DFT results

compound	system	theory	remark	result
EtSH adsorbed on bare tetragonal SrTiO3(001), SrO-ended	intact molecule, surface coverage 0.83 nm^-2	rev-vdW-DF2//r²SCAN+rVV10	not checked against measurements; the real surface's reconstruction is left out; at best metastable, as a reacted form is lower in r2SCAN+rVV10	energy of adsorption, negative when adsorption is favorable -0.59 eV
MoI4 on Mo(110) with 10.7 preadsorbed O atoms per nm²	surface cell area 1.12 nm²	r²SCAN+rVV10//rev-vdW-DF2	the same calculation in rev-vdW-DF2 missed its lab check on clean surfaces; the layer rearranges into a higher form than its reference, and a lower one may exist; it may split as it lands; the layer has a lower arrangement that the search missed	Ead (negative = bound) -3.58 eV
CH3CH(CH3)OH on Ru(0001) with 9.8 preadsorbed O atoms per nm²	surface cell area 1.02 nm²	rev-vdW-DF2	this method missed its lab check on clean surfaces	Ead (negative = bound) -1.23 eV; coverage-induced change in adsorption energy from the clean surface (positive if weaker) -0.32 eV
PH3 on fluorinated α-Al2O3(1-102) (8.2 terminal and 8.2 bridging F per nm²)	intact molecule, surface coverage 0.82 nm^-2	rev-vdW-DF2//r²SCAN+rVV10	not checked against measurements; the surface is metastable, as it has a lower form; a bond of the surface opens	energy of adsorption, negative when adsorption is favorable -0.59 eV